Computed values

crystal, system, theory, remark, shortest Hf–O bond length [Å], longest Hf–O bond [Å], shortest Hf–F bond length [Å], longest Hf–F bond [Å], distance from surface Hf to the bonded N atom of the adsorbate [Å]
"fluorinated monoclinic HfO2(001), with 7.6 bridging F per nm²", "surface Hf atom (bonded to 4 O and 2 F, and to N of the adsorbate; 0.9 Å below the adsorbate-free surface's top heavy atom) beside intact adsorbed SiMe2(NMe2)2, coverage 0.95 per nm²", r2SCAN+rVV10, "one of several forms of this termination; the surface is metastable, as it has a lower form", 1.93, 2.33, 2.09, 2.15, 2.50